compound; symmetry; case; theory; remark; result
4H-silicon carbide; -; Mn_i, in the lowest-energy configuration along its migration path; DFT (r2SCAN); "the supercell may bias an open shell's anisotropy; not checked against measurements"; "lowest principal value of the elastic dipole tensor for q = +2, E_F = E_VBM (positive = expansive) 11.9 eV; elastic dipole tensor, middle principal component, q = +2, E_F at VBM, positive if the defect expands the lattice 20.7 eV; elastic dipole tensor, max. principal value (q = +2, E_F at VBM, > 0 for expansion) 20.7 eV"
monoclinic HfO2; P21/c; Pb on Hf's site, in its lowest form at each charge; DD-r2SCAN; not checked against measurements; "lowest principal value of the elastic dipole tensor for q = -2, E_F = E_VBM (positive = expansive) 16.8 eV; elastic dipole tensor, middle principal component, q = -2, E_F at VBM, positive if the defect expands the lattice 22.0 eV; elastic dipole tensor, max. principal value (q = -2, E_F at VBM, > 0 for expansion) 30.6 eV"